Simulation summary

[r2SCAN meta-GGA] HfTa₂Mn₃, (110) surface slab, thickness ~9 Å, Fe replacing the outermost Mn atoms: calculated Eg = 0.00 eV